First-principles data

crystal; symmetry; system; functional; mean outward displacement of first-shell atoms from the defect site [Å]; largest host-atom relaxation distance [Å]
V₆Ga₂C (vanadium gallium carbide); I4/mmm, #139; neutral vanadium-on-Ga antisite, 36-atom cell; r²SCAN; -0.019; 0.103
TiVO₃ (titanium vanadium oxide); R32, #155; neutral vacant vanadium site, 40-atom cell; r²SCAN; 0.110; 0.199
Ge₄SSeTe₂; R3m, #160; neutral Ge-on-S antisite, 32-atom cell; r²SCAN; -0.055; 0.094
Ga₂Al₂NP₃; R3m, #160; neutral Al-on-P antisite (next to 3 Al and 1 Ga), 32-atom cell; r²SCAN; 0.138; 0.176
Ti₄CuAl₅ intermetallic; P3m1, #156; neutral vacant Al site (site 4 of 5), 40-atom cell; r²SCAN; -0.001; 0.065
Mg₂Au₉ intermetallic; P1̄, #2; neutral vacant Au site (site 2 of 5), 33-atom cell; r²SCAN; -0.053; 0.086
CaMg₂PBi; P3m1, #156; neutral Bi-on-P antisite, 45-atom cell; r²SCAN; 0.166; 0.172
BaLaPt₈B₂ (barium lanthanum platinum boride); P6/mmm, #191; neutral vacant B site, 36-atom cell; r²SCAN; 0.004; 0.133
BaSrZn2; R3m; neutral Zn vacancy (site 2 of 2), 28-atom cell; r²SCAN; 0.161; 0.163
HfZr2Cr2N5; C2/m; neutral N vacancy (next to 2 Cr, 1 Hf and 3 Zr), 30-atom cell; GGA-PBEsol; 0.053; 0.100
BaNi₂Si (barium nickel silicide); P6₃/mmc, #194; neutral vacant Si site, 32-atom cell; r²SCAN; -0.021; 0.040
CdZn₅S₂Se₄; P3m1, #156; neutral Cd-on-Zn antisite (site 4 of 5), 36-atom cell; HSE; 0.147; 0.154